Calculated properties

## isolated neutral Rb–Nb diatomic system, lowest unrestricted SCF solution located
scalar-relativistic r2SCAN results
net number of unpaired electrons at 0.3 Å: 2
net number of unpaired electrons at 0.35 Å: 0.00
net number of unpaired electrons at 0.4 Å: 0.00
net number of unpaired electrons at 0.45 Å: 0.00
net number of unpaired electrons at 0.5 Å: 2
net number of unpaired electrons at 0.6 Å: 2

## 3-atom Ta cluster on α-cristobalite SiO2(101) with 4.9 F per 100 Å², before reaction with the surface
rev-vdW-DF2 results
remark: the same calculation in r2SCAN+rVV10 missed its lab check; rests on an intact structure that is metastable against reacting with the surface; the flat form isn't level
energy of the heaped or upright form less the flat-lying form: 0.23 eV